{"compound": "Mg5TiPt6", "space_group": "Immm, #71", "method": "r2SCAN meta-GGA", "C44 [GPa]": 87.5, "C55 [GPa]": 89.6, "C66 [GPa]": 82.1}
{"compound": "MgTi3V5O16", "space_group": "P1, #1", "method": "r2SCAN+U", "C45 [GPa]": -0.8, "C46 [GPa]": 1.7, "C56 [GPa]": -0.9}
{"compound": "Sr4AgZn3", "space_group": "Pmm2, #25", "method": "r2SCAN meta-GGA", "C11 [GPa]": 35.3, "C12 [GPa]": 23.9, "C13 [GPa]": 21.6, "C22 [GPa]": 44.5, "C23 [GPa]": 22.2, "C33 [GPa]": 31.0}
{"compound": "Ca2InNbO6", "space_group": "P2_1/c, #14", "method": "r2SCAN meta-GGA", "C44 [GPa]": 92.2, "C55 [GPa]": 77.2, "C66 [GPa]": 82.4, "C15 [GPa]": 0.7, "C25 [GPa]": -5.7, "C35 [GPa]": 10.7}
{"compound": "Nb12VSn3", "space_group": "Pmmm, #47", "method": "r2SCAN meta-GGA", "C44 [GPa]": 54.0, "C55 [GPa]": 48.6, "C66 [GPa]": 58.1}
{"compound": "Sc2Ti4O9", "space_group": "Cc", "method": "r2SCAN+U", "C11 [GPa]": 313, "C12 [GPa]": 155, "C13 [GPa]": 143, "C22 [GPa]": 314, "C23 [GPa]": 137, "C33 [GPa]": 253}
{"compound": "C14H20N2O", "space_group": "P-1, #2", "method": "r2SCAN+rVV10", "C44 [GPa]": 7.2, "C55 [GPa]": 7.7, "C66 [GPa]": 7.5, "C14 [GPa]": 0.3, "C15 [GPa]": 1.2, "C16 [GPa]": -4.4}
{"compound": "AgGa(SeO4)2", "space_group": "C2/m, #12", "method": "r2SCAN meta-GGA", "C44 [GPa]": 27.6, "C55 [GPa]": 18.3, "C66 [GPa]": 37.4, "C15 [GPa]": 17.0, "C25 [GPa]": 13.7, "C35 [GPa]": 16.8}
{"compound": "Hf4AlC2Sb", "space_group": "P-6m2, #187", "method": "r2SCAN meta-GGA", "C11 [GPa]": 247, "C12 [GPa]": 95.6, "C13 [GPa]": 89.6, "C33 [GPa]": 274, "C44 [GPa]": 108}
{"compound": "Ca5Cu2In", "space_group": "I4/mcm, #140", "method": "r2SCAN meta-GGA", "C11 [GPa]": 48.9, "C12 [GPa]": 30.0, "C13 [GPa]": 23.2, "C33 [GPa]": 48.2, "C44 [GPa]": 18.1, "C66 [GPa]": 24.9}
{"compound": "imiterite (Ag2HgS2)", "method": "r2SCAN meta-GGA", "C11 [GPa]": 75.0, "C12 [GPa]": 58.8, "C13 [GPa]": 50.2, "C22 [GPa]": 94.7, "C23 [GPa]": 57.7, "C33 [GPa]": 75.0}
{"compound": "SrY2Mg9", "space_group": "R-3m, #166", "method": "r2SCAN meta-GGA", "C11 [GPa]": 72.7, "C12 [GPa]": 20.5, "C13 [GPa]": 19.6, "C33 [GPa]": 74.8, "C44 [GPa]": 24.8, "C14 [GPa]": 2.1}
{"compound": "Ca2La2MgTi3O12", "space_group": "P1, #1", "method": "r2SCAN meta-GGA", "C44 [GPa]": 108, "C55 [GPa]": 103, "C66 [GPa]": 78.6, "C14 [GPa]": -3.3, "C15 [GPa]": 0.0, "C16 [GPa]": -7.8}
{"compound": "Fe5Co4Ge", "space_group": "C2/m, #12", "method": "r2SCAN meta-GGA", "C11 [GPa]": 317, "C12 [GPa]": 133, "C13 [GPa]": 114, "C22 [GPa]": 364, "C23 [GPa]": 71.6, "C33 [GPa]": 350}
{"compound": "YMg2Ru", "space_group": "Cmcm, #63", "method": "r2SCAN meta-GGA", "C11 [GPa]": 94.6, "C12 [GPa]": 58.2, "C13 [GPa]": 63.0, "C22 [GPa]": 107, "C23 [GPa]": 44.7, "C33 [GPa]": 91.3}
{"compound": "Ba2YInTe5", "space_group": "Cmc2_1, #36", "method": "r2SCAN+rVV10", "C11 [GPa]": 69.9, "C12 [GPa]": 18.2, "C13 [GPa]": 26.9, "C22 [GPa]": 46.3, "C23 [GPa]": 22.3, "C33 [GPa]": 48.3}